{"compound": "clean Ge(100)-p(2×2) with buckled dimers", "system": "reaction Si3H8 → Si2H5* + SiH3*, supercell area of 1.28 nm²", "method": "r2SCAN+rVV10", "length of the new Si-Ge bond in the product (shorter of two) [Å]": 2.38, "length of the new Si-Ge bond in the product (longer of two) [Å]": 2.39}